Formula; Case; Method; Ga-Sb Wiberg bond order (bond to the leaving group); Intrinsic atomic orbital charge on the central Ga [e]; Intrinsic atomic orbital charge on the leaving Sb [e]
GaSb model cluster GaCl₂(H₂O)-SbH₂ at the second transition state of its gallium–antimony bond scission by HCl in aqueous medium; "3 further explicit waters, etchant at 1 mol/L, its parts already together, a path on which the metal first binds the new group; at this point: H transfer"; ωB97M-V/SMD//B3LYP-D4; 0.85; 0.59; 0.54
intermediate in the aqueous cleavage of the Ga-Sb bond of Ga(OH)2(H2O)-SbH2 (a cluster model of GaSb) by water; "3 further explicit waters, in pure water, hydrolysis; at this point: with the bond whole and no new group other than water on the metal"; ωB97M-V/SMD//B3LYP-D4; 0.65; 1.16; 0.64
the second transition state in the aqueous cleavage of the Ga-Sb bond of GaCl2(H2O)-SbH2 (a cluster model of GaSb) by acid hydrolysis with H3O⁺; "3 further explicit waters, etchant at 1 mol/L, hydrolysis; at this point: Ga-Sb breaks"; ωB97M-V/SMD//B3LYP-D4; 0.59; 0.90; 0.62